DFT results

Formula  System  Method  Remark  Septet electronic energy relative to the quintet [eV]
gaseous Mn(OH)(acac)⁻  quintet, anion of: (acetylacetonato)(hydroxo)manganese  ωB97M-V//ωB97X-D3(BJ)  spin-contaminated  0.21